First-principles data

Calculations on the reaction CH3C(CH)CC(CH)CH3* → CH3C(C)CC(CH)CH3* + H* on Ru(10-11) with rev-vdW-DF2 yield a C-H bond length in the transition state (breaking bond) of 1.66 angstrom, an abs(ν_imag) at the TS, rigid slab of 830 1/cm, a net Bader charge of the adsorbate at the transition state of -1.05 e and a zero-point energy correction to the forward activation energy of -0.17 eV.

With rev-vdW-DF2, we obtain for the reaction MoCp(CO)2(NO)* + O* → Mo(cyclo[CCHCHCHCH])(CO)2(NO)* + OH* on Mo(321) a C-H bond length in the transition state (breaking bond) of 1.50 angstrom, a TS H···O distance (bond formation) of 1.14 angstrom, an abs(ν_imag) at the TS, rigid slab of 911 1/cm, a net Bader charge of the adsorbate at the transition state of -4.38 e and a zero-point energy correction to the forward activation energy of -0.17 eV.

Calculations on the reaction Co(tmeda)* → Co(CH3N(CH3)CH2CHN(CH3)CH3)* + H* on Al/Co-terminated CoAl(110) (tmeda: tetramethylethylenediamine) with rev-vdW-DF2 (remark: the barrier may be too low, as DFT didn't follow the whole path) yield a C-H bond length in the transition state (breaking bond) of 1.41 angstrom, an abs(ν_imag) at the TS, rigid slab of 805 1/cm, a net Bader charge of the adsorbate at the transition state of -0.33 e and a zero-point energy correction to the forward activation energy of -0.17 eV.

Calculations on the surface reaction CH3CH2CH(a) → CH3CH2C(a) + H(a) on the N termination of ε-TaN(10-11) with rev-vdW-DF2 yield a C-H bond length in the transition state (breaking bond) of 1.60 angstrom, an abs(ν_imag) at the TS, rigid slab of 777 1/cm, a net Bader charge of the adsorbate at the transition state of -1.13 e and a zero-point energy correction to the forward activation energy of -0.11 eV.

Calculations on the CH3CH2CH2CH3(a) → CH3CH2CH2CH2(a) + H(a) step on the C49-TiSi2(021) slab terminated by Si (bulk cell with a < c < b) with rev-vdW-DF2 yield a C-H bond length in the transition state (breaking bond) of 2.16 angstrom, an abs(ν_imag) at the TS, rigid slab of 84 1/cm, a net Bader charge of the adsorbate at the transition state of -0.94 e and a zero-point energy correction to the forward activation energy of -0.13 eV.

Calculations on the reaction W((CH3)3CN)* → W(CH3C(CH2)(CH3)N)* + H* on W(110) with rev-vdW-DF2 (remark: the barrier may be far too high, as the path may not begin at the reactant's lowest pose) yield a C-H bond length in the transition state (breaking bond) of 1.48 angstrom, an abs(ν_imag) at the TS, rigid slab of 997 1/cm, a net Bader charge of the adsorbate at the transition state of -0.95 e and a zero-point energy correction to the forward activation energy of -0.15 eV.

Calculations on CH3C(CH2)OH(a) → CH3C(CH)OH(a) + H(a) on the Si-terminated (111) face of CoSi2 with rev-vdW-DF2 yield a C-H bond length in the transition state (breaking bond) of 1.54 angstrom, an abs(ν_imag) at the TS, rigid slab of 728 1/cm, a net Bader charge of the adsorbate at the transition state of -0.37 e and a zero-point energy correction to the forward activation energy of -0.14 eV.

Calculations on the reaction Rh(acac)(cod)* → Rh(cyclo[CH2CH2CHCHCH2CHCHCH])(acac)* + H* on Rh(111) precovered with 10.2 H per nm² (1.57 nm² cell, acac: acetylacetonate, cod: 1,5-cyclooctadiene) with rev-vdW-DF2 yield a C-H bond length in the transition state (breaking bond) of 1.62 angstrom, an abs(ν_imag) at the TS, rigid slab of 794 1/cm, a net Bader charge of the adsorbate at the transition state of -0.33 e and a zero-point energy correction to the forward activation energy of -0.19 eV.

Calculations on the reaction chd* → cyclo[CH2CHCHCHCHCH]* + H* on Ir(111) precovered with 11.6 F per nm² (1.03 nm² cell, chd: 1,3-cyclohexadiene) with rev-vdW-DF2 yield a C-H bond length in the transition state (breaking bond) of 1.62 angstrom, an abs(ν_imag) at the TS, rigid slab of 456 1/cm, a net Bader charge of the adsorbate at the transition state of 0.71 e and a zero-point energy correction to the forward activation energy of -0.08 eV.

With rev-vdW-DF2, we obtain for the reaction CH3C(CH2)CH2* → tmm* + H* on Al-terminated RuAl(100) (tmm: trimethylenemethane) a C-H bond length in the transition state (breaking bond) of 1.55 angstrom, an abs(ν_imag) at the TS, rigid slab of 1230 1/cm, a net Bader charge of the adsorbate at the transition state of -1.42 e and a zero-point energy correction to the forward activation energy of -0.17 eV.

Calculations on the reaction Ni(acac)2* → Ni(CH3C(O)CC(CH3)O)(acac)* + H* on Al/Ni-terminated NiAl(110) precovered with 7.3 CH3 per nm² (1.64 nm² cell, acac: acetylacetonate) with rev-vdW-DF2 yield a C-H bond length in the transition state (breaking bond) of 1.66 angstrom, an abs(ν_imag) at the TS, rigid slab of 852 1/cm, a net Bader charge of the adsorbate at the transition state of -1.45 e and a zero-point energy correction to the forward activation energy of -0.18 eV.

Calculations on the decomposition of adsorbed CH2C(CH)CH to adsorbed CHC(CH)CH and adsorbed H on the silicon-terminated (10-11) face of hexagonal MoSi2 with rev-vdW-DF2 (remark: a much lower path may exist) yield a C-H bond length in the transition state (breaking bond) of 1.38 angstrom, an abs(ν_imag) at the TS, rigid slab of 556 1/cm, a net Bader charge of the adsorbate at the transition state of -2.65 e and a zero-point energy correction to the forward activation energy of -0.15 eV.

Calculations on the reaction C2H6* → C2H5* + H* on Si-terminated tetragonal WSi2(112) with rev-vdW-DF2 yield a C-H bond length in the transition state (breaking bond) of 1.44 angstrom, an abs(ν_imag) at the TS, rigid slab of 1225 1/cm, a net Bader charge of the adsorbate at the transition state of -0.36 e and a zero-point energy correction to the forward activation energy of -0.15 eV.

Calculations on the reaction C2H5* → CH3CH* + H* on Si-terminated NbSi2(10-12) with rev-vdW-DF2 yield a C-H bond length in the transition state (breaking bond) of 1.65 angstrom, an abs(ν_imag) at the TS, rigid slab of 1042 1/cm, a net Bader charge of the adsorbate at the transition state of -1.03 e and a zero-point energy correction to the forward activation energy of -0.14 eV.

With rev-vdW-DF2, we obtain for the decomposition of chemisorbed or physisorbed CH3CH2CH3 to surface-bound CH3CH2CH2 and H on Al/Ir-terminated IrAl(110) a C-H bond length in the transition state (breaking bond) of 1.51 angstrom, an abs(ν_imag) at the TS, rigid slab of 760 1/cm, a net Bader charge of the adsorbate at the transition state of -0.04 e and a zero-point energy correction to the forward activation energy of -0.08 eV.

Calculations on CH3CC(a) → CH2CC(a) + H(a) on the Si-terminated (111) face of NiSi2 with rev-vdW-DF2 yield a C-H bond length in the transition state (breaking bond) of 1.56 angstrom, an abs(ν_imag) at the TS, rigid slab of 1212 1/cm, a net Bader charge of the adsorbate at the transition state of -2.07 e and a zero-point energy correction to the forward activation energy of -0.17 eV.

With rev-vdW-DF2, we obtain for CH2N(ads) → HCN(ads) + H(ads) on Al-terminated θ-phase CuAl2(001) (remark: the surface itself rearranges) a C-H bond length in the transition state (breaking bond) of 1.96 angstrom, an abs(ν_imag) at the TS, rigid slab of 458 1/cm, a net Bader charge of the adsorbate at the transition state of -2.41 e and a zero-point energy correction to the forward activation energy of -0.17 eV.

With rev-vdW-DF2, we obtain for the surface reaction CH2C* + O* ⟶ CHC* + OH* on the Ni(111) slab a C-H bond length in the transition state (breaking bond) of 1.51 angstrom, a TS H···O distance (bond formation) of 1.18 angstrom, an abs(ν_imag) at the TS, rigid slab of 1392 1/cm, a net Bader charge of the adsorbate at the transition state of -1.14 e and a zero-point energy correction to the forward activation energy of -0.19 eV.

With rev-vdW-DF2, we obtain for CH3CH2CH3(a) → CH3CH2CH2(a) + H(a) on the Al-terminated (110) face of Al3Ta a C-H bond length in the transition state (breaking bond) of 1.67 angstrom, an abs(ν_imag) at the TS, rigid slab of 1187 1/cm, a net Bader charge of the adsorbate at the transition state of -0.98 e and a zero-point energy correction to the forward activation energy of -0.18 eV.

Calculations on the reaction TiCpCl3* → Ti(cyclo[CCHCHCHCH])Cl3* + H* on Al-terminated Al3Ti(110) with rev-vdW-DF2 yield a C-H bond length in the transition state (breaking bond) of 1.52 angstrom, an abs(ν_imag) at the TS, rigid slab of 984 1/cm, a net Bader charge of the adsorbate at the transition state of -2.10 e and a zero-point energy correction to the forward activation energy of -0.22 eV.

Calculations on cyclo[CH2CH2CH2CH2CH2CH2CHCH]* + * → cyclo[CH2CH2CH2CHCH2CH2CHCH]* + H* over Cu(111) with rev-vdW-DF2 yield a C-H bond length in the transition state (breaking bond) of 2.01 angstrom, an abs(ν_imag) at the TS, rigid slab of 492 1/cm, a net Bader charge of the adsorbate at the transition state of -0.20 e and a zero-point energy correction to the forward activation energy of -0.24 eV.

Calculations on the decomposition of chemisorbed or physisorbed CH2CH to surface-bound C2H2 and H on N/Ti-terminated TiN(100) with rev-vdW-DF2 yield a C-H bond length in the transition state (breaking bond) of 1.53 angstrom, an abs(ν_imag) at the TS, rigid slab of 783 1/cm, a net Bader charge of the adsorbate at the transition state of -0.57 e and a zero-point energy correction to the forward activation energy of -0.14 eV.